First-principles data

1. rhombohedral Ir1 Pt1 Rh2 [R-3m]: r2SCAN volume 14 Å³ per atom